Within r²SCAN, a neutral Ce monovacancy (V_Ce) in Ag1 As2 Ce1 [P4/nmm, no. 129] (supercell of 32 atoms) (remark: doubtful) is found to have a net spin magnetization integrated over the cell of 1.252 μ_B.

Within r²SCAN, Ca substituting for In in wolframite-type InVO4 [P2/c] (1 in 4) is found to have a net spin magnetization integrated over the cell of 1 μ_B and a maximum site-projected spin moment of 0.234 μ_B.

Within LDA, Zn on the Au site (Zn_Au) in Au2 Cs3 I1 [P4/mmm, no. 123] (doped with 25% zinc) (remark: doubtful) is found to have a net spin magnetization integrated over the cell of 0.088 μ_B and a maximum site-projected spin moment of 0.021 μ_B.

Au on the In site (Au_In) in indium mononitride (InN) [F-43m, no. 216] (1 out of 27) was studied in r²SCAN+rVV10, where its net spin magnetization integrated over the cell equals 2 μ_B and its maximum site-projected spin moment equals 0.478 μ_B.

Within r²SCAN, W substituting for Cd in CdAs2 [I4122] (1 in 8) (remark: doubtful: the moment doesn't fit the electron count, so bands are partly filled on this k-mesh) is found to have a net spin magnetization integrated over the cell of 1.862 μ_B and a maximum site-projected spin moment of 1.179 μ_B.

Within LAK, a neutral H vacancy (site 1 of 2) in CaH4SeO6 [C2/c] (24-atom cell) is found to have a net spin magnetization integrated over the cell of 1 μ_B and a maximum site-projected spin moment of 0.765 μ_B.

Bi on the Ge site (Bi_Ge) in orthorhombic perovskite zinc metagermanate (1 out of 8) was studied in r²SCAN (remark: doubtful: the k-mesh, or the interpolation on it, may be too coarse), where its net spin magnetization integrated over the cell equals 0.926 μ_B.

Cr on the Pd site (Cr_Pd) in pyrite-type palladium dinitride (1 out of 16) was studied in GGA-PBEsol (remark: doubtful: the moment doesn't fit the electron count, so bands are partly filled on this k-mesh), where its net spin magnetization integrated over the cell equals 2.819 μ_B and its maximum site-projected spin moment equals 2.486 μ_B.

Within LDA, a neutral N monovacancy (V_N) (next to 3 Al and 1 Ga) in Al6 Ga1 N8 Y1 [P-42m, no. 111] (supercell of 32 atoms) (remark: doubtful: the moment doesn't fit the electron count, so bands are partly filled on this k-mesh) is found to have a net spin magnetization integrated over the cell of 0.556 μ_B and a maximum site-projected spin moment of 0.153 μ_B.

A neutral K monovacancy (V_K) in H1 K3 Te1 [Pm-3m, no. 221] (supercell of 40 atoms) was studied in r²SCAN, where its net spin magnetization integrated over the cell equals 1 μ_B and its maximum site-projected spin moment equals 0.111 μ_B.

Within r²SCAN, a neutral As monovacancy (V_As) (site 5 of 5) in As5 Ga2 In4 P1 [Pmm2, no. 25] (supercell of 24 atoms) (remark: doubtful) is found to have a net spin magnetization integrated over the cell of 0.469 μ_B and a maximum site-projected spin moment of 0.055 μ_B.

Pb substituting for Cu in Cu2ZnSiS4 [Pmn21] (1 in 8) was studied in r²SCAN, where its net spin magnetization integrated over the cell equals 1 μ_B and its maximum site-projected spin moment equals 0.180 μ_B.

W on the Si site (W_Si) in davemaoite (monocalcium silicate) [Pm-3m, no. 221] (1 out of 8) was studied in GGA-PBEsol, where its net spin magnetization integrated over the cell equals 2 μ_B.

A neutral Rb monovacancy (V_Rb) in Cd1 Cs1 Hg1 Rb1 Sb2 [P3m1, no. 156] (supercell of 24 atoms) was studied in HSE06 (remark: doubtful), where its net spin magnetization integrated over the cell equals 0.500 μ_B and its maximum site-projected spin moment equals 0.069 μ_B.

Within SOGGA, Ti on the Cu site (Ti_Cu) in tricopper nitride (Cu3N) [Pm-3m, no. 221] (1 out of 24) (remark: doubtful) is found to have a net spin magnetization integrated over the cell of 1.054 μ_B.

Sb substituting for Se in MgZnSeTe [R3m] (1 in 7) was studied in rev-vdW-DF2+U, where its net spin magnetization integrated over the cell equals 0.998 μ_B and its maximum site-projected spin moment equals 0.209 μ_B.